{"compound": "CaMgSi₂O₆ in the amorphous state", "system": "reaction Si-O + NH3 → Si-NH2 + H-O of one molecule with one Si-O bond, scission of one typical 1.68 Å bond, first shell of attacked Si: 4 O, of departing O: 2 Si + 1 Mg, O-centered angles involving this bond 96° and 126°", "method": "PBE0-D3(BJ) on r²SCAN+rVV10 geometries", "remark": "a learned potential made the glass", "calculated Eg(Γ) before the molecule arrives [eV]": 6.59, "calculated Γ–Γ gap of the periodic cell at the reactant-complex geometry [eV]": 6.47, "calculated zone-center band gap of the transition-state supercell [eV]": 6.42, "calculated Γ–Γ gap of the periodic cell in the product configuration [eV]": 6.46}
{"compound": "adsorbate-free Al(111)", "system": "Al atom (in AlCl2; bonded to 2 Cl, and to 2 Al of the surface) of the adsorbed product of the step AlCl3 → AlCl2* + Cl*, at a coverage of 0.91/nm²", "method": "r²SCAN ΔSCF on r²SCAN+rVV10 geometries", "remark": "not checked against measurements; the product may have lower forms", "XPS chemical shift of Al 2p3/2 vs. Al bonded to 3 Cl in AlCl₃(g) (adsorbate-free surface work function added) [eV]": -5.15, "aluminum 2p3/2 chemical shift (initial-state part, relative to aluminum bonded to 3 Cl in AlCl₃ vapour, after adding the work function of the surface without adsorbates) [eV]": -1.57, "final-state (FS) term of the Al 2p3/2 CLS (ref. Al bound to 3 Cl in AlCl₃ gas, adsorbate-free surface WF added) [eV]": -3.58}
{"compound": "monoclinic zirconium(IV) oxide", "system": "Si-Si pair (Si_Zr–Si_Zr), charge 0, C1 symmetry, local vibrational mode: the 3rd highest of 3", "method": "RPBE at r²SCAN's lattice", "remark": "its lab check passed, but had no case like this", "harmonic frequency calculated in the 72-atom host supercell with one k-point [1/cm]": 833}
{"compound": "Si(100)-(2×1), with one Br on each dimer atom", "system": "one impact of a neutral 75 eV Ar atom, incident along the normal, aimed at a point 0.1 Å from the highest Si atom, on a line that passes 0.77 Å from Br 2.1 Å above the top and 0.10 Å from Si at the top, slab at 0 K, depths below the host's highest atom, negative above it", "method": "r²SCAN molecular dynamics", "remark": "the total energy wasn't well conserved; one trajectory, not a mean", "projectile KE after 19.6 fs [eV]": 29.81, "projectile KE after 24.7 fs [eV]": 35.61, "projectile KE after 66.2 fs [eV]": 7.56, "projectile KE after 154 fs [eV]": 3.97, "projectile KE after 212.4 fs [eV]": 3.35, "projectile KE after 293.4 fs [eV]": 3.52}
{"compound": "CF₂C(O)CC(CF)O* → CC(O)CC(CF₂)O* + F* on Al/Cu-terminated η2-CuAl(001) (axes b < c < a)", "method": "harmonic transition-state theory on r²SCAN+rVV10//rev-vdW-DF2", "remark": "the same calculation in rev-vdW-DF2 missed its lab check on barriers; no saddle, as the path falls straight to the products", "log10 of the forward rate constant in s⁻¹ at 200 °C": 13.0, "log10 of the forward rate constant in s⁻¹ at 300 °C": 13.1, "log10 of the forward rate constant in s⁻¹ at 400 °C": 12.9, "log10 of the reverse rate constant in s⁻¹ at 300 °C, per site at unit coverages": -9.0}
{"compound": "(CH₃)₃CNH₂* → CH₃C(CH₂)(CH₃)NH₂* + H* on Rh(111) precovered with 3.0 PF₃/nm²", "system": "1.01 nm² surface supercell", "method": "rev-vdW-DF2", "length of the breaking C-H bond in the transition state [Å]": 1.56, "imaginary frequency of the transition state (magnitude, rigid slab) [1/cm]": 930, "net QTAIM charge on the adsorbate in the transition state [e]": 0.25, "ΔZPE‡ (forward) [eV]": -0.15}
{"compound": "hexagonal lanthanum sesquioxide", "system": "substitutional N on the O site (N_O), total spin moment of 1 μB in the 0 charge state and 0 μB in the -1 charge state", "method": "HISS", "remark": "this method missed its lab check", "acceptor ionization energy (0/−) [eV]": 3.02, "acceptor level (0/−) below Ec [eV]": 2.87}
{"compound": "(100)-oriented Si₀.₅Ge₀.₅ with every surface dimer passivated as Si–OH and Ge–H, on alternate sides of the dimer row", "system": "etch step (*Ge)2(*GeH)Si(OH) + H2O(g) → (*Ge)2Si(OH)2 + *GeH2 (H2O breaking the Si-Ge dimer bond), cleavage of the 2.46 Å bond of the Si initially coordinated by O at 1.66 Å and Ge at 2.39, 2.39 and 2.46 Å, cell area 1.22 nm²", "method": "transition-state theory on RPBE//r²SCAN+rVV10", "remark": "r2SCAN+rVV10 missed its lab check on barriers; one random arrangement of the alloy", "common logarithm of the rate in s⁻¹ per empty site for crossing the barrier from the gas at 1 Torr and 25 °C": -19.3, "common logarithm of the rate in s⁻¹ per empty site for crossing the barrier from the gas at 1 Torr and 250 °C": -10.1, "common logarithm of the rate in s⁻¹ per empty site for crossing the barrier from the gas at 1 Torr and 600 °C": -5.1, "log₁₀ of the surface reaction rate constant k (s⁻¹) from the adsorbed state at 25 °C": -12.3, "log₁₀ of the surface reaction rate constant k (s⁻¹) from the adsorbed state at 250 °C": -1.6}
{"compound": "wurtzite Al0.75Sc0.25N with Mg on 4.17% of the cation sites and Zr on 4.17% of the cation sites", "system": "stress-free, one quasi-random Al32Sc12Zr2Mg2N48 cell, uniform polarization reversal through the layered hexagonal structure", "method": "r²SCAN+rVV10", "mean displacement of the anion sublattice relative to the cation sublattice [Å]": 1.060, "effective charge of an anion over its travel [e]": -3.01}
{"compound": "Ta(NMe2)5 adsorbed on aminated monoclinic HfO2(001), with 3.8 bridging NH2 and 3.8 bridging OH per nm²", "system": "not dissociated, surface concentration 0.95E14 cm-2", "method": "rev-vdW-DF2//r²SCAN+rVV10", "remark": "not checked against measurements; the surface is metastable, as it has a lower form", "adsorption energy (negative if bound) [eV]": -0.88}
{"compound": "regular Si-Si bond with added N near the interface of Si₄O₅N₂ on Si(001)", "system": "1.0 Å from interface 1 on the Si side", "method": "hybrid DFT (HSE06)", "remark": "one site in one model", "total spin moment in charge state 0 [μ_B]": 1, "shortest bond length of the N atom, to Si, charge state 0 [Å]": 1.636, "q_IAO(N), charge state 0 [e]": -0.98, "Hirshfeld spin moment of the N atom carrying the most spin, charge state 0 [μ_B]": 0.33}
{"compound": "β-Si₃N₄(101̄0) termination carrying 4.5 NH₂ + 4.5 NH per nm²", "system": "Ga atom (bonded to 3 C, and to N of the surface) of intact adsorbed GaMe3, at a coverage of 0.76/nm²", "method": "HSE06 ΔSCF on r²SCAN+rVV10 geometries", "remark": "not checked against measurements", "Ga 2p3/2 binding energy shift relative to Ga bonded to 3 C in gas-phase trimethylgallium [eV]": -2.75}